Simulation summary

1. Al6Ga12Ge [R-3, no. 148]: r2SCAN electrons per atom (filled shells, Ga 4s) 1.1, band centre from the Fermi level (filled shells, Ga 4s) -5.89 eV, electrons per atom (filled shells, Ga 4p) 1.9, band centre from the Fermi level (filled shells, Ga 4p) -4.03 eV, electrons per atom (filled shells, Al 3p) 1.9, band centre from the Fermi level (filled shells, Al 3p) -4.37 eV
2. NbPTi2 [Pnma, no. 62]: r2SCAN electrons per atom (filled shells, Ti 3d) 3.0, band centre from the Fermi level (filled shells, Ti 3d) -1.67 eV, electrons per atom (filled shells, Nb 4d) 4.4, band centre from the Fermi level (filled shells, Nb 4d) -2.02 eV, electrons per atom (filled shells, P 3p) 3.8, band centre from the Fermi level (filled shells, P 3p) -4.61 eV
3. BC2V4 [Cmcm, no. 63]: r2SCAN electrons per atom (filled shells, V 3d) 3.8, band centre from the Fermi level (filled shells, V 3d) -2.79 eV, electrons per atom (filled shells, B 2p) 2.7, band centre from the Fermi level (filled shells, B 2p) -3.18 eV, electrons per atom (filled shells, C 2p) 3.3, band centre from the Fermi level (filled shells, C 2p) -4.55 eV
4. Hg5Pd2 [P4/mbm, no. 127]: r2SCAN electrons per atom (filled shells, Pd 4d) 9.6, band centre from the Fermi level (filled shells, Pd 4d) -2.51 eV, electrons per atom (filled shells, Hg 5d) 10, band centre from the Fermi level (filled shells, Hg 5d) -7.62 eV
5. C14H14Cl2CoN4 [P21, no. 4]: r²SCAN+rVV10 electrons per atom (filled shells, Co 3d) 7.3, band centre from the valence band top (filled shells, Co 3d) -1.98 eV, electrons per atom (filled shells, C 2p) 2.8, band centre from the valence band top (filled shells, C 2p) -5.30 eV, electrons per atom (filled shells, N 2p) 3.2, band centre from the valence band top (filled shells, N 2p) -5.74 eV
6. alpha-thallium tellurite: r²SCAN+rVV10 electrons per atom (filled shells, Te 5p) 2.0, band centre from the valence band top (filled shells, Te 5p) -4.40 eV, electrons per atom (filled shells, O 2p) 4.9, band centre from the valence band top (filled shells, O 2p) -2.85 eV
7. Ba3BiO9Pb2 [P-1, no. 2]: r2SCAN electrons per atom (filled shells, Bi 6s) 1.2, band centre from the Fermi level (filled shells, Bi 6s) -9.64 eV, electrons per atom (filled shells, Bi 6p) 1.1, band centre from the Fermi level (filled shells, Bi 6p) -5.10 eV, electrons per atom (filled shells, O 2p) 5.1, band centre from the Fermi level (filled shells, O 2p) -3.00 eV
8. ScFe5Al7 [Imm2]: r2SCAN electrons per atom (filled shells, Sc 3d) 2.0, band centre from the Fermi level (filled shells, Sc 3d) -1.93 eV, electrons per atom (filled shells, Fe 3d) 6.9, band centre from the Fermi level (filled shells, Fe 3d) -2.46 eV, electrons per atom (filled shells, Al 3p) 2.4, band centre from the Fermi level (filled shells, Al 3p) -3.73 eV
9. ZnCl2·3H2O [P-1]: r²SCAN+rVV10 electrons per atom (filled shells, Zn 3d) 10, band centre from the valence band top (filled shells, Zn 3d) -4.09 eV, electrons per atom (filled shells, O 2p) 5.1, band centre from the valence band top (filled shells, O 2p) -4.04 eV, electrons per atom (filled shells, H 1s) 0.4, band centre from the valence band top (filled shells, H 1s) -6.88 eV
10. FeHf3Mn2 [P4/mmm, no. 123]: r2SCAN electrons per atom (filled shells, Hf 5d) 3.2, band centre from the Fermi level (filled shells, Hf 5d) -2.18 eV, electrons per atom (filled shells, Mn 3d) 5.7, band centre from the Fermi level (filled shells, Mn 3d) -2.31 eV, electrons per atom (filled shells, Fe 3d) 6.9, band centre from the Fermi level (filled shells, Fe 3d) -1.66 eV
11. CaAl2O4 [P63]: r2SCAN electrons per atom (filled shells, Al 3p) 0.7, band centre from the valence band top (filled shells, Al 3p) -2.90 eV, electrons per atom (filled shells, O 2p) 5.3, band centre from the valence band top (filled shells, O 2p) -1.87 eV
12. Cu2KS4V [Ama2, no. 40]: r2SCAN electrons per atom (filled shells, S 3p) 4.7, band centre from the valence band top (filled shells, S 3p) -3.27 eV
13. As2CaLaRh2 [Imm2, no. 44]: r2SCAN electrons per atom (filled shells, La 5d) 2.0, band centre from the Fermi level (filled shells, La 5d) -2.59 eV, electrons per atom (filled shells, La 4f) 0.2, band centre from the Fermi level (filled shells, La 4f) -1.73 eV, electrons per atom (filled shells, Rh 4d) 8.5, band centre from the Fermi level (filled shells, Rh 4d) -2.33 eV
14. C9H4Cl6O4 [P21, no. 4]: r²SCAN+rVV10 electrons per atom (filled shells, Cl 3p) 5.0, band centre from the valence band top (filled shells, Cl 3p) -2.91 eV
15. AgCrSe4Sn [Imma, no. 74]: r2SCAN electrons per atom (filled shells, Sn 5p) 2.0, electrons per atom (filled shells, Se 4p) 4.6, band centre from the valence band top (filled shells, Se 4p) -2.74 eV
16. CuHfRhZr [Amm2, no. 38]: r2SCAN electrons per atom (filled shells, Hf 5d) 3.0, band centre from the Fermi level (filled shells, Hf 5d) -2.46 eV, electrons per atom (filled shells, Zr 4d) 3.1, band centre from the Fermi level (filled shells, Zr 4d) -2.29 eV, electrons per atom (filled shells, Rh 4d) 8.3, band centre from the Fermi level (filled shells, Rh 4d) -3.20 eV